Simulation summary

formula & space group & case & method & remark & result \\
\hline
otherwise clean 2×2 adatom reconstruction of Si(111) & - & reaction Cl* + H* → HCl(g) (recombinative desorption) at an adatom and the nearest rest atom (Si-Cl and Si-H), 1.54 nm² cell & r2SCAN+rVV10 & - & zero-point correction to the reaction energy (to the separated products) -0.09 eV \\
amorphous gallium zinc oxide with an atomic Ga:Zn ratio of 1:1 & - & Zn atom (bonded to 5 O at 1.95 to 2.23 Å), defect-free, quenched sample 1 & HSE06 on r2SCAN geometries & such values missed their lab check; a learned potential made the glass & quadrupole coupling C_Q of ⁶⁷Zn 13.7 MHz \\
InGaZnO$_4$ with an amorphous structure & - & O atom (bonded to 1 In and 2 Ga; 3.91 Å from the defect) at an O vacancy holding two H (charge 0; as two H on metals; the missing O was bonded to 2 Ga and 1 Zn; nearest metals Ga at 1.7 Å, Ga at 1.9 Å, Zn at 2.0 Å, Zn at 3.8 Å and In at 3.9 Å) & HSE06 on r2SCAN geometries & such values missed their lab check; a learned potential made the glass & quadrupole coupling C_Q of ¹⁷O 5.24 MHz \\
monolayer MoS2, after replacing 11.5 S per nm² by 2 O each & - & reaction S(surface) + O2(g) → 2 O(surface) + 1/2 S2(g), 1.40 nm² cell & RPBE//r2SCAN+rVV10 & not checked against measurements; a rebuilt layer, which a real surface needn't reach & mean reaction energy (from zero up to this coverage) -1.85 eV \\
one Sn atom on free-standing monolayer 1H-MoSe2 with a vacancy of one Mo and three of its Se neighbours (cut from the upper face) & - & where it lands from above, in a periodic sheet of 77 atoms & r2SCAN+rVV10 & - & highest filled level relative to the vacuum (on the atom's side) -5.16 eV; lowest empty level relative to the vacuum (on the atom's side) -4.66 eV \\
gas-phase ion-pair formation e⁻ + TaF5(thf) → TaF5⁻ + THF⁺ + e⁻ & - & thf: tetrahydrofuran & B2GP-PLYP-D3(BJ)//ωB97X-D3(BJ) & not checked against measurements & thermochemical threshold energy at 0 K 9.62 eV \\
amorphous indium zinc oxide with an atomic In:Zn ratio of 5:1 & - & In atom (with a share of the trapped electrons; neighbours O at 2.19, 2.24, 2.27, 2.29 and 2.40 Å; nearest metal In at 2.99 Å; 2.01 Å from the defect) at an O vacancy (charge 0; the missing O was bonded to 4 In; nearest metals In at 1.8 Å, In at 2.0 Å, In at 2.8 Å, In at 2.8 Å and In at 3.7 Å) & HSE06 on r2SCAN geometries & such values missed their lab check, which had only other elements; a learned potential made the glass; the structure isn't a minimum in HSE06; it may ionize in a larger cell; includes a lasting rearrangement of the glass & quadrupole coupling C_Q of ¹¹⁵In -212 MHz; field-gradient asymmetry η 0.42 \\
TiCpCl adsorbed on Si-terminated C54-TiSi2(111) & - & - & rev-vdW-DF2 & - & net Bader charge on the adsorbate 0.31 e; work function change on adsorption (one adsorbate per 1.36 nm²) -0.41 eV; highest harmonic wavenumber of the adsorbate 3163 cm-1 \\
bare AlN(10-10) & - & surface Al atom (bonded to 3 N, and to O of the adsorbate; 0.1 Å above the adsorbate-free surface's top heavy atom) beside reacted MeOH (split into CH3O (on Al) and H (on N)), coverage 1.08 per nm² & PBEsol ΔSCF on r2SCAN+rVV10 geometries & its lab check passed, but had no case like this; other products may be lower & core-level Al 2p3/2 binding-energy shift (relative to the substrate's own line) 0.28 eV \\
baddeleyite-type hafnium oxide & - & arsenic-for-oxygen substitution, on the O site with 4 Hf neighbours at a mean 2.20 Å, net spin 0 μB at charge +5 and 1 μB at charge +4, in a metastable form at charge +5 & DD-r2SCAN & it has rearranged away from the named sites; one charge is never the lowest (negative U); an unsure charge correction & transition level above valence band (+5/+4) 1.89 eV; transition level below conduction band (+5/+4) 4.69 eV \\
gas-phase reaction Y(OMe)3 + H2O → Y(OH)(OMe)2 + MeOH & - & - & r2SCAN-D4//PBE0-D3(BJ) & not checked against measurements & reaction enthalpy at 298 K 6.2 kJ/mol \\
alpha-germanium & - & magnesium substitutional, charge -2, no free-carrier scattering, 1e20 defects/cm³ & HSE06 (partly with r2SCAN force constants) + T-matrix and Boltzmann transport & the same calculation in r2SCAN missed its lab check on dopants that give free carriers & lattice thermal conductivity at 200 K 53.0 W/(m K); lattice thermal conductivity at 400 K 30.4 W/(m K); lattice thermal conductivity at 600 K 21.5 W/(m K) \\
Ta2N & P-3m1 & randomly placed B atoms on N sites, 3.0 per 100 lattice sites, or 9% of the N sites & r2SCAN on PBEsol geometries & - & rough share of the projected density of states at the Fermi level (on Ta) 95 %; rough share of the projected density of states at the Fermi level (on N) 5 %; rough share of the projected density of states at the Fermi level (on B) 0.0 % \\
B-doped wurtzite GaN with B on 4.17% of cation sites & - & (0001) film at 0% biaxial strain, one quasi-random Ga46B2N48 cell, single domain & r2SCAN+rVV10 & this method missed its lab check & piezoelectric constant d33,f of a clamped film (along its normal) 1.78 pm/V \\
β-ZrF4(-111) & - & reaction ZrBr* + 3 F* → Zr vacancy + ZrF3Br(g) at a top Zr atom (originally bonded to 6 F), 1.80 nm² cell & HSE06-D3(BJ)//r2SCAN+rVV10 & not checked against measurements & desorption energy of the etch product 2.37 eV \\
elementary step cyclo[CH(SiH)CHCHCHCH]* → cyclo[CH(Si)CHCHCHCH]* + H* on the Co/Si-terminated CoSi(100) surface & - & - & optB88-vdW//rev-vdW-DF2 & the same calculation in rev-vdW-DF2 missed its lab check & activation barrier from the adsorbed reactant 0.32 eV \\
fluorinated wurtzite ZnO(0001) (5.6 bridging F/nm²) after adsorption of 1.8 HF/nm² & - & 1.08 nm² cell & HSE06//r2SCAN+rVV10 & a rebuilt layer, which a real surface needn't reach; the polar slab has an unscreened field & shift of the vacuum level from the unmodified surface (against the potential deep in the slab) -0.41 eV \\
gas-phase reaction SnBr4 + NH3 → SnBr3(NH2) + HBr & - & - & transition-state theory on ωB97M(2)//PBE0-D3(BJ) & not checked against measurements; the saddle lies below the separated products; the barrier from the reactants' complex may be much higher & log10 of the rate per molecule in s⁻¹ under 100 Pa of the co-reactant (200 °C) -5.1; log10 of the rate per molecule in s⁻¹ under 100 Pa of the co-reactant (300 °C) -3.6; log10 of the rate per molecule in s⁻¹ under 100 Pa of the co-reactant (400 °C) -2.5 \\
gas-phase reaction Mo(C2H4)(CO)5 → Mo(C2H4)(CO)4 + CO & - & - & ωB97M(2)//PBE0-D3(BJ) & this method missed its lab check & bond dissociation enthalpy at 298 K 149.4 kJ/mol \\
Mg-Zr co-doped wurtzite AlN with 4.17% Mg and 4.17% Zr on the cation sites & - & stress-free, one quasi-random Al44Mg2Zr2N48 cell & r2SCAN+rVV10 & - & density 3.399 g/cm³; effective polar phonon frequency (perpendicular to c) 659 cm-1; effective polar phonon frequency (along c) 587 cm-1 \\
single calcium atom adsorbed on the Al-terminated (112) facet of I4/mmm-structured Al$_4$Ca & - & ideal cut, lowest-energy termination & r2SCAN + transition-state theory with r2SCAN vibrations & this method missed its lab check on pure metals' adatoms & log10 of the defect's own diffusion coefficient in cm²/s at 300 °C (along [-110]) -8.3; log10 of the surface mass-transport diffusivity δD in cm³/s at 100 °C (along [-110], stoichiometric crystal) -31.9; log10 of the surface mass-transport diffusivity δD in cm³/s at 300 °C (along [-110], stoichiometric crystal) -24.1; log10 of the surface mass-transport diffusivity δD in cm³/s at 400 °C (along [-110], stoichiometric crystal) -21.9 \\
vacancy-compensated Al-doped Pca2₁ Hf$_{0.5}$Zr$_{0.5}$O$_2$, Al on 18.8% of cation sites and vacancies on 4.69% of O sites & - & stress-free, one quasi-random Hf13Zr13Al6O61 cell, single domain, axis 1 the long one and 3 along the polarization as counted from fluorite & DFT-HSE06 & not checked against measurements & elastic constant C44 77 GPa; elastic constant C55 61 GPa; elastic constant C66 85 GPa \\
amorphous multicomponent oxide with In, Ga and Zn cations in a mole ratio of 3:1:2 & - & O atom (of a hydroxyl; neighbours In at 2.32 Å (which has 6 O), In at 2.34 Å (6 O), In at 2.36 Å (6 O); H at 0.972 Å; 0.97 Å from the defect) at interstitial H (charge +1; as a hydroxyl; nearest metals In at 2.6 Å, In at 2.6 Å, In at 2.7 Å, In at 3.1 Å and In at 3.3 Å) & HSE06 ΔSCF on r2SCAN geometries & a learned potential made the glass; without the cell's charged background, about 0.2 eV higher per unit of positive charge & core-level O 1s binding-energy shift (relative to its element's mean in the defect-free film) 1.89 eV \\
gaseous GaMe2I & - & name: iododimethylgallium & r2SCAN-D4//ωB97X-D3(BJ) & not checked against measurements; probably a little low, as the bonds to iodine come out too short & anion vertical detachment energy 1.68 eV \\
electron-attachment-induced fragmentation of vapor-phase GeHCl$_2$ into GeCl$_2$⁻ and neutral H & - & - & CCSD(T)//ωB97X-D3(BJ) & not checked against measurements & thermochemical threshold energy at 0 K -0.14 eV \\
BaF$_2$ (barium fluoride) & No. 225 & (111)-oriented surface, fluorite-type structure, 17.9 Å slab, relaxed in the 1×1 cell, cut between atomic planes 1.79 Å apart, with F outermost on both sides & DFT-r2SCAN & may be a surface state & depth of the highest filled level below the vacuum level 7.64 eV \\
BiF$_2$ + F⁺ + 2e⁻ channel in the electron ionization of gas-phase BiF$_3$ & - & - & r2SCAN-D4//ωB97X-D3(BJ) & not checked against measurements & thermochemical threshold energy at 0 K 21.98 eV \\
two-atom system of uncharged Ca and Mn in free space & - & lowest electronic state found, head-on collision, by centre-of-mass energy & scalar-relativistic r2SCAN & not checked against measurements & distance of closest approach (at 1000 eV) 0.4935 Å; distance of closest approach (at 3000 eV) 0.3302 Å \\
pre-reaction complex of the gas-phase addition WO$_2$Cl$_2$ + NH$_3$ → W(NH$_2$O)(OH)Cl$_2$ & - & singlet & ωB97M-V//ωB97X-D3(BJ) & not checked against measurements; strong spin-orbit coupling is left out & enthalpy at 298 K relative to the separated reactants -81.8 kJ/mol \\
aqueous Si–Cl bond breaking by H2O with HF as promoter in Si(SiH$_3$)$_3$–Cl (cluster model for Si following halogen-based etching) & - & 3 further explicit waters, etchant at 1 mol/L, associative path & ωB97M-V/SMD//B3LYP-D4 & this method missed its lab check & Gibbs energy of the reactant complex relative to the separated reactants (25 °C) 27.5 kJ/mol; Gibbs energy of the intermediate relative to the separated reactants (adduct, 25 °C) 28.9 kJ/mol; Gibbs energy of the second transition state relative to the separated reactants (Si-Cl breaks and H transfer, 25 °C) 32.8 kJ/mol; Gibbs energy of the product complex relative to the separated reactants (25 °C) 23.9 kJ/mol \\
the reaction 1/2 [RuF5]2(g) + 5/4 [AlH(CH3)2]2(g) → Ru(s) + 5/2 Al(CH3)2F(g) + 5/2 HF(g) & - & - & RPBE//rev-vdW-DF2 & this method missed its lab check, putting depositions too far uphill & electronic reaction energy -6.28 eV; reaction free energy with each gas at 1 bar (200 °C) -8.68 eV; reaction free energy with each gas at 1 bar (300 °C) -9.19 eV; reaction free energy with each gas at 1 bar (400 °C) -9.69 eV \\
an O vacancy near the interface of amorphous ZrO2 on amorphous Al2O3 & - & 0.5 Å into the amorphous Al2O3 from interface 2, at a site bonded to 2 Al + 1 Zr & TASK & one site in one model; shallow levels aren't counted; a nearby site is lower; a lower state of another sort isn't counted; a lower structure may be missing & stable charge with the Fermi level at the VBM of amorphous ZrO2 2 e; stable charge with the Fermi level at the CBM of amorphous ZrO2 0.00 e \\